First-principles data

Compound	Symmetry	Theory	Remark	Highest zone-center phonon frequency [cm⁻¹]
SrRu$_{2}$GeAs	No. 107	hybrid DFT (HSE06)	without LO-TO splitting	288
Y$_{2}$LuAlS$_{6}$	No. 146	DFT (r2SCAN)	without LO-TO splitting	343